GaB2N3 in Imm2, +0.8% (001) biaxial strain by GGA-PBEsol -> lowest optical phonon at the zone centre (negative if imaginary) 279.2 cm⁻¹, mean electronic relative permittivity 5.243, long-wavelength refractive index (mean over directions) 2.290
SnMgN2 in P3m1 by r²SCAN -> lowest optical phonon at the zone centre (negative if imaginary) 135.0 cm⁻¹
GeV4C4Sn in Imm2 by MACE-MPA-0 (machine-learned potential) -> lowest optical phonon at the zone centre (negative if imaginary) 43.62 cm⁻¹
Al3PAs2 in P3m1 by PET-OMAD-S (machine-learned potential) -> lowest optical phonon at the zone centre (negative if imaginary) 59.95 cm⁻¹
AlLiCs2I6 in P4/mmm by PET-OMAD-S (machine-learned potential) -> lowest optical phonon at the zone centre (negative if imaginary) -158.4 cm⁻¹
Ru2TaTi in P4/mmm, in the unit cell of TiWRu2 by r²SCAN -> lowest optical phonon at the zone centre (negative if imaginary) 134.3 cm⁻¹
RbLuTi2O6 in Amm2 by GGA-PBE -> lowest optical phonon at the zone centre (negative if imaginary) -63.65 cm⁻¹
KLaCr2O6 in P4/mmm by GGA-PBE -> lowest optical phonon at the zone centre (negative if imaginary) 72.95 cm⁻¹
B32 GaLi by optB86b-vdW -> lowest optical phonon at the zone centre (negative if imaginary) 167.1 cm⁻¹
GeSi3 in P-6m2, +1.5% (11-20) biaxial strain by PET-OMAD-S (machine-learned potential) -> lowest optical phonon at the zone centre (negative if imaginary) 63.97 cm⁻¹
ZnMgO2 in P3m1 by GGA-PBEsol -> lowest optical phonon at the zone centre (negative if imaginary) 131.1 cm⁻¹, mean electronic relative permittivity 3.802
Cu3NiPt2 in Cm by SevenNet-0 (machine-learned potential) -> lowest optical phonon at the zone centre (negative if imaginary) 53.85 cm⁻¹
Hf5SiN8 in I-4 by PET-MAD-S 1.6 (machine-learned potential) -> lowest optical phonon at the zone centre (negative if imaginary) -48.81 cm⁻¹
Re in P6_3/mmc by EAM (force field) -> lowest optical phonon at the zone centre (negative if imaginary) 87.92 cm⁻¹
Rh2Pb2O5 in P4/mmm by MACE-MPA-0 (machine-learned potential) -> lowest optical phonon at the zone centre (negative if imaginary) -189.2 cm⁻¹
AlGaIn2N4 in I-4, +3% (001) biaxial strain by GGA-PBEsol -> lowest optical phonon at the zone centre (negative if imaginary) 147.3 cm⁻¹